CoAu2F8 in P21/c, no. 14
functional: r²SCAN+U shifted to the HSE06 gap
long-wavelength limit of the optical refractive index n∞: 1.78
ε_inf: 3.17
589 nm refractive index: 1.85
long-wavelength Δn: 0.294
Δn(589 nm): 0.346
Abbe number: 12

Y2Mg in P4/mmm, no. 123
functional: DFT (r2SCAN)
number of electrons per f.u. not assigned to any atom: 0.17